First-principles data

Formula	Space group	Case	Method	Remark	Result
Si	Fd3̄m, cubic	Si-site Mg at a full 60° dislocation, Burgers vector 1/2⟨110⟩, line along ⟨110⟩, glide plane (111), core structure: glide set, with a 5/7 ring and its core atoms paired along the line, one defect per 15.4 Å of line	DFT (r2SCAN)	-	distance between magnesium and its closest atom in the bulk, charge -1 2.51 Å; Löwdin charge of Mg in the bulk, charge state -1 1.37 e; Hirshfeld-projected atomic moment of magnesium in the bulk for defect charge -1 0.10 Bohr magnetons
Mg interstitial in a-Nb₂O₅	-	for q = +2, averaged over cells with only the lowest-energy site of each counted	DFT (r2SCAN)	this method missed its lab check; a learned potential made the glass	nearest-neighbor distance of Mg 2.05 Å